DFT results

| Compound | Space group | Case | Theory | Remark | Result |
|---|---|---|---|---|---|
| Pt₂CaO₄ | #131 | lead atom occupying a platinum lattice site (Pb_Pt), 1 out of 8 | r2SCAN+rVV10 | - | near-Fermi-level density of states (DOS, window half-width ≈ 0.4 eV) 0.614 states/eV per atom |
| CuNi₄Sc | #216 | neutral copper on the scandium site (Cu_Sc), 24-atom supercell | HSE12 | - | near-Fermi-level density of states (DOS, window half-width ≈ 0.4 eV) 0.536 states/eV per atom |
| Al₅Mn₂V | #139 | rhenium atom occupying a manganese lattice site (Re_Mn), 1 out of 8 | mBEEF | doubtful | near-Fermi-level density of states (DOS, window half-width ≈ 0.4 eV) 0.402 states/eV per atom; spin polarization P close to the Fermi level -20.21 %; total magnetic moment per cell 17.04 μ_B; highest spin moment of any atom 2.847 μ_B |
| Pd₅LaCaAs₂ | #123 | - | r2SCAN+SOC | - | near-Fermi-level density of states (DOS, window half-width ≈ 0.4 eV) 0.303 states/eV per atom |
| Pb₂AsI | #160 | neutral hydrogen in an interstitial position (Hᵢ), 28-atom supercell | r²SCAN | - | near-Fermi-level density of states (DOS, window half-width ≈ 0.4 eV) 0.162 states/eV per atom |
| Al₈Fe₄Lu | #139 | neutral aluminum monovacancy (V_Al) (14-fold site), 26-atom supercell | HSE | - | near-Fermi-level density of states (DOS, window half-width ≈ 0.4 eV) 0.323 states/eV per atom; spin polarization P close to the Fermi level -20.43 %; highest spin moment of any atom 2.679 μ_B |
| Zn₄Cu₃Ti | #123 | palladium atom occupying a copper lattice site (Pd_Cu) (site 3 of 3), 1 out of 12 | GGA-PBEsol | - | near-Fermi-level density of states (DOS, window half-width ≈ 0.4 eV) 0.520 states/eV per atom |
| GaAu₂Ba₅ | #69 | silver atom occupying a gold lattice site (Ag_Au), 1 out of 8 | GGA-PBEsol | - | near-Fermi-level density of states (DOS, window half-width ≈ 0.4 eV) 1.040 states/eV per atom |
| CoAl₂PtIr₂ | #139 | - | GGA-PBEsol | - | near-Fermi-level density of states (DOS, window half-width ≈ 0.4 eV) 0.796 states/eV per atom; spin polarization P close to the Fermi level -45.76 %; G_VRH 95.04 GPa; E_VRH 251.7 GPa; maximum phonon frequency at Γ (simulation cell) 372.1 1/cm; highest spin moment of any atom 1.780 μ_B |
| GaRh₂CaSi | #107 | arsenic atom occupying a silicon lattice site (As_Si), 1 out of 5 | BLYP | - | near-Fermi-level density of states (DOS, window half-width ≈ 0.4 eV) 0.391 states/eV per atom |
| InNiNb₄C₂ | #187 | neutral niobium self-interstitial (Nbᵢ), 32-atom supercell | GGA-PBEsol | - | near-Fermi-level density of states (DOS, window half-width ≈ 0.4 eV) 0.536 states/eV per atom |
| VTi₂S₄Te₂ | #12 | - | r2SCAN+D3(BJ) | - | near-Fermi-level density of states (DOS, window half-width ≈ 0.4 eV) 0.377 states/eV per atom; spin polarization P close to the Fermi level 42.13 %; highest spin moment of any atom 1.703 μ_B |
| Cu3Sn | I4/mmm | - | HISS | - | near-Fermi-level density of states (DOS, window half-width ≈ 0.4 eV) 0.196 states/eV per atom |
| Ru3Co7Cu4 | P3m1 | Pd substituting for Cu (next to 3 Co, 6 Cu and 3 Ru), 25% Pd | r²SCAN | - | near-Fermi-level density of states (DOS, window half-width ≈ 0.4 eV) 0.810 states/eV per atom; spin polarization P close to the Fermi level -31.74 %; total magnetic moment per cell 13.45 μ_B; highest spin moment of any atom 2.006 μ_B |
| Ti2InN | R3m | - | BEEF-vdW | - | near-Fermi-level density of states (DOS, window half-width ≈ 0.4 eV) 0.544 states/eV per atom |
| Ru₂TaTi | #65 | nickel atom occupying a ruthenium lattice site (Ni_Ru) (site 1 of 2), 1 out of 12 | HSE | - | near-Fermi-level density of states (DOS, window half-width ≈ 0.4 eV) 0.392 states/eV per atom |
| Ti₃Hf₂CN₄ | #107 | - | HISS | - | near-Fermi-level density of states (DOS, window half-width ≈ 0.4 eV) 0.291 states/eV per atom |
| Sc2GeS | R-3m | As substituting for S, 1 in 7 | HSE | - | near-Fermi-level density of states (DOS, window half-width ≈ 0.4 eV) 0.238 states/eV per atom |
| TaCo3 | I4/mmm | - | r²SCAN | - | near-Fermi-level density of states (DOS, window half-width ≈ 0.4 eV) 0.863 states/eV per atom; spin polarization P close to the Fermi level -65.10 %; highest spin moment of any atom 1.258 μ_B |
| HfYGe | #129 | zirconium atom occupying a hafnium lattice site (Zr_Hf), 1 out of 8 | r²SCAN | - | near-Fermi-level density of states (DOS, window half-width ≈ 0.4 eV) 0.690 states/eV per atom |
| L12 Pd₃Fe | - | nickel atom occupying an iron lattice site (Ni_Fe), 1 out of 8 | HSE | - | near-Fermi-level density of states (DOS, window half-width ≈ 0.4 eV) 0.440 states/eV per atom; spin polarization P close to the Fermi level -38.41 %; total magnetic moment per cell 34.54 μ_B; highest spin moment of any atom 3.813 μ_B |
| Al₂CuPt₂Ru | #115 | neutral copper self-interstitial (Cuᵢ), 24-atom supercell | HSE | - | near-Fermi-level density of states (DOS, window half-width ≈ 0.4 eV) 0.414 states/eV per atom |
| TaZr₃Se₈ | - | phosphorus atom occupying a selenium lattice site (P_Se) (site 4 of 4) in a sheet, with 6.25% phosphorus | HSE03 | - | near-Fermi-level density of states (DOS, window half-width ≈ 0.4 eV) 0.222 states/eV per atom |
| ZnPtRhSc | #216 | - | r²SCAN | - | near-Fermi-level density of states (DOS, window half-width ≈ 0.4 eV) 0.413 states/eV per atom |